Computed values

When Fe3CoPd4 [C2/m] is calculated with MACE-MPA-0 (machine-learned potential), the V/N is 14 Å³/atom.